Computed values

At the r²SCAN level, the (10-11) surface of Sr6Nb7O21 [R-3] (ending in O over NbO2 and, on the other side, ending in NbO2 over SrO, NbO2, SrO, NbO2 and SrO) shows an average surface formation energy of 1.44 J m⁻² and a mean tensile surface stress averaged over in-plane directions of 0.4 N/m. At the r²SCAN level, the (21-30) surface of Y6Ni20P13 [P-6] (ending in YNiP over NiP and P and, on the other side, ending in YNi over Y) shows an average surface formation energy of 1.81 J m⁻² and a mean tensile surface stress averaged over in-plane directions of 0.7 N/m. At the r²SCAN level, the (110) surface of NiTiVS4 [Imma] (ending in Ni over TiVS4 and, on the other side, ending in TiVS4 over Ni) shows an average surface formation energy of 0.53 J m⁻² and a mean tensile surface stress averaged over in-plane directions of -0.2 N/m. According to r²SCAN, orthorhombic Ba2PtZn3(001) [Fmmm] (outermost layer 2 Zn, subsurface Pt and, on the other side, outermost layer 2 Ba, subsurface 2 Zn) has an average surface formation energy of 0.74 J m⁻² and a mean tensile surface stress averaged over in-plane directions of 0.5 N/m. At the r²SCAN level, rhombohedral Ca4RuO6(01-12) [R-3c] (outermost layer O, subsurface 2 Ca and, on the other side, outermost layer O, subsurface Ca) shows an average surface formation energy of 1.34 J m⁻² and a mean tensile surface stress averaged over in-plane directions of 1.3 N/m. At the r²SCAN level, tetragonal YRu4B4(110) [I4_1/acd] (outermost layer Y, subsurface RuB and, on the other side, outermost layer RuB, subsurface B) shows an average surface formation energy of 2.64 J m⁻² and a mean tensile surface stress averaged over in-plane directions of 2.6 N/m. According to r²SCAN+rVV10, orthorhombic Ag3NbSe2S2(111) [Cmm2] (outermost layer AgSe (out of Ag2Se), subsurface AgNbSeS and, on the other side, outermost layer Ag (out of Ag2Se), subsurface S) has an average surface formation energy of 0.53 J m⁻², an empty surface state depth below E_C of 0.22 eV and a mean tensile surface stress averaged over in-plane directions of 0.2 N/m. According to r²SCAN, orthorhombic ThFe2Al10(110) [Cmcm] (outermost layer 2 Al, subsurface Al and, on the other side, outermost layer 3 Al, subsurface 2 Al) has an average surface formation energy of 1.53 J m⁻² and a mean tensile surface stress averaged over in-plane directions of 1.7 N/m. According to r²SCAN, tetragonal LuCo2Ge2(101) [I4/mmm] (outermost layer Lu, subsurface Co and, on the other side, outermost layer Co, subsurface Ge) has an average surface formation energy of 1.88 J m⁻² and a mean tensile surface stress averaged over in-plane directions of 0.8 N/m. According to r²SCAN, the (101) surface of Hf3Pd4P3 [Pnma] (ending in Pd over P, Pd, Hf, HfP, HfPd (out of HfPd2) and P and, on the other side, ending in Pd (out of HfPd2) over P, Hf, Pd, Pd, Pd and Hf) has an average surface formation energy of 1.72 J m⁻² and a mean tensile surface stress averaged over in-plane directions of 1.6 N/m. At the r²SCAN level, trigonal Zr3CN2(10-11) [P-3m1] (outermost layer Zr, subsurface C and, on the other side, outermost layer N, subsurface Zr and N) shows an average surface formation energy of 2.21 J m⁻² and a mean tensile surface stress averaged over in-plane directions of 0.8 N/m. At the r²SCAN level, orthorhombic MnFeAl2(010) [Pmmm] (outermost layer 2 Al, subsurface MnFe and, on the other side, outermost layer MnFe, subsurface 2 Al) shows an average surface formation energy of 2.23 J m⁻² and a mean tensile surface stress averaged over in-plane directions of -0.4 N/m. According to r²SCAN, tetragonal CaAu4Al8Si(001) [P4mm] (outermost layer a half layer of Ca, subsurface Si and, on the other side, outermost layer a half layer of Ca, subsurface Au) has an average surface formation energy of 1.16 J m⁻² and a mean tensile surface stress averaged over in-plane directions of 0.0 N/m. At the r²SCAN level, tetragonal La2PdGa7(112) [P4mm] (outermost layer PdGa, subsurface La2Ga4 and, on the other side, outermost layer 2 Ga, subsurface La2Ga4) shows an average surface formation energy of 0.96 J m⁻² and a mean tensile surface stress averaged over in-plane directions of 1.8 N/m. At the r²SCAN+U level, the (001) surface of MgNiO2 [P4/mmm] (ending in NiO over MgO and, on the other side, ending in MgO over NiO) shows an average surface formation energy of 1.15 J m⁻², an occupied surface-state energy referenced to the valence band top of 0.27 eV, an empty surface state depth below E_C of 0.28 eV and a mean tensile surface stress averaged over in-plane directions of 3.5 N/m. According to r²SCAN, the (0001) surface of CaNiAl9 [P63/mmc] (ending in 3 Al over 3 Al and, on the other side, ending in CaNiAl3 over 3 Al) has an average surface formation energy of 1.15 J m⁻² and a mean tensile surface stress averaged over in-plane directions of 2.7 N/m. At the r²SCAN level, tetragonal LuNi2Si2(001) [I4/mmm] (outermost layer Lu, subsurface Si and, on the other side, outermost layer Si, subsurface 2 Ni) shows an average surface formation energy of 1.99 J m⁻² and a mean tensile surface stress averaged over in-plane directions of 0.2 N/m. According to r²SCAN, the (100) surface of Ta3Ni2Si [Fd-3m] (ending in 2 Si over 2 Ni and, on the other side, ending in 2 Ni over Ta) has an average surface formation energy of 2.88 J m⁻² and a mean tensile surface stress averaged over in-plane directions of 3.6 N/m. At the r²SCAN level, hexagonal NdGa2(0001) [P6/mmm] (outermost layer Nd, subsurface 2 Ga and, on the other side, outermost layer 2 Ga, subsurface Nd) shows an average surface formation energy of 1.55 J m⁻² and a mean tensile surface stress averaged over in-plane directions of -0.7 N/m. At the r²SCAN level, hexagonal Ba5Ga2Al3Sn(0001) [P-6m2] (outermost layer Ba, subsurface BaGa and, on the other side, outermost layer BaSn, subsurface Ba) shows an average surface formation energy of 0.54 J m⁻² and a mean tensile surface stress averaged over in-plane directions of 0.5 N/m. At the r²SCAN level, monoclinic Ca3NbO6(001) [P2_1/c] (outermost layer a half layer of O, subsurface O and CaNb and, on the other side, outermost layer a half layer of O, subsurface O and Ca) shows an average surface formation energy of 0.53 J m⁻² and a mean tensile surface stress averaged over in-plane directions of 0.7 N/m. At the r²SCAN level, trigonal RhSn4(10-10) [P3_121] (outermost layer Sn, subsurface Rh and, on the other side, outermost layer Sn, subsurface Sn and RhSn2) shows an average surface formation energy of 0.76 J m⁻² and a mean tensile surface stress averaged over in-plane directions of 0.7 N/m. According to r²SCAN+rVV10, orthorhombic ordered CdTe0.75S0.25(100) [Pmm2] (outermost layer Cd2TeS, subsurface Cd2Te2 and, on the other side, outermost layer Cd2Te2, subsurface Cd2TeS) has an average surface formation energy of 0.38 J m⁻² and a mean tensile surface stress averaged over in-plane directions of 0.3 N/m. At the r²SCAN+rVV10 level, tetragonal CuHg2GaSe4(110) [I-4] (outermost layer Se, subsurface HgGa and, on the other side, outermost layer Se, subsurface CuHg) shows an average surface formation energy of 0.48 J m⁻² and a mean tensile surface stress averaged over in-plane directions of 0.4 N/m.